Calculated properties

Compound  Space group  Functional  Remark  Enthalpy of mixing ΔH_mix from the Fmmm end members Ti5Al3 and Zr5Al3 [meV per atom]
Al3 Ti1 Zr4  Fmmm  r²SCAN  doubtful: the cell and its end members may not have kept one structure  -36.73